Computed values

- zinc-blende InP (F-43m), B on In's site next to interstitial H, charge 0, spin 1/2, about C3v symmetry, nucleus: P with 1 H at 1.94 Å and 3 In at 2.54 Å, with the most spin: HSE06 (remark: this charge is never the stable one; the isotropic part lacks core polarization) ³¹P isotropic hyperfine interaction a_iso 452 MHz, anisotropic part of the ³¹P hyperfine tensor, (A∥ − a_iso)/2 198 MHz
- zinc-blende GaP (F-43m), S on P's site next to S on P's site, charge +1, spin 1/2, about C2v symmetry, nucleus: P with 4 Ga at 2.32 to 2.36 Å, 6.0 Å from the atom with the most spin, mean of 2 alike: PBEsol on HSE06 geometries (remark: this charge is never the stable one; the isotropic part lacks core polarization; in a test radical the isotropic part was over 25% off the all-electron value) ³¹P isotropic hyperfine interaction a_iso 65.5 MHz, anisotropic part of the ³¹P hyperfine tensor, (A∥ − a_iso)/2 2.57 MHz